Calculated properties

When Rb2InMoF6 (Fm-3m) is calculated with r2SCAN+U, the nearest-neighbour bond length d(Mo–F) is 2.06 Å, the nearest-neighbour bond length d(In–F) is 2.55 Å and the nearest-neighbour bond length d(Rb–F) is 3.27 Å.